Computed values

## Au7Co (Fm-3m)
WC results
remark: not the ground state
DOS within ~0.2 eV of EF: 0.858 states/eV per atom
DOS spin polarization near EF: -60.98 %
largest atomic spin magnetic moment: 1.959 Bohr magnetons

## vanadium nickel silicide (VNiSi) (P-62m)
AM05 results
remark: not the ground state; doubtful
volume: 11.8 Å³/atom

## Ba2SrIn3Ge3H3 (R3)
HSE06 results
volumetric mass density: 5.519 g/cm³
average nearest-neighbor distance: 2.305 Å
a-axis lattice constant: 7.807 Å
c: 15.87 Å
mean distance d_avg of the 3 nearest atoms from the Ge site: 2.684 Å

## intermetallic MgMnRh2 (Fm-3m), fixed MgTaRh2 cell
BLYP results
DOS within ~0.2 eV of EF: 1.072 states/eV per atom
avg. Fermi velocity vF: 2.740 10⁵ m/s
DOS spin polarization near EF: 51.64 %
largest atomic spin magnetic moment: 3.870 Bohr magnetons